| formula | symmetry | theory | B$_{0}$ [GPa] |
|---|---|---|---|
| CsOs12Si10As2 | P4/mmm | r2SCAN | 126 |